Computed values

When the (110) surface of YbNiH3 (Pm-3m) is calculated with r²SCAN (remark: on the YbNiH side of (110), next to Ni and Yb), the final-state energy for H2 dissociation onto adjacent sites (r2SCAN) is -1.62 eV.

We ran r²SCAN on Fe4Ni(0 0 1) surface (Fmmm, no. 69) (remark: on the Fe side of (001), next to Fe) and found that its final-state energy for H2 dissociation onto adjacent sites (r2SCAN) is -1.57 eV and its DFT-r2SCAN transition-state energy for bond cleavage in H2 is -0.33 eV.

We ran r²SCAN on CuLa3O(0 1 0) surface (Cmcm, no. 63) (remark: on (010), next to La) and found that its final-state energy for H2 dissociation onto adjacent sites (r2SCAN) is -1.66 eV.

When Ag5InMg4(1 0 5) surface (P4/mmm, no. 123) is calculated with r²SCAN (remark: on (105), nearest to Ag), the final-state energy for H2 dissociation onto adjacent sites (r2SCAN) is 0.08 eV.